[hybrid DFT (HSE06)] triclinic CsTlCo2Br8 [P-1]: maximum absolute site-projected moment within Co spheres = 2.86 μB, maximum absolute site-projected moment within Br spheres = 0.16 μB
[hybrid DFT (HSE06)] orthorhombic PbYbCuSe3 [Cmcm]: maximum absolute site-projected moment within Yb spheres = 0.93 μB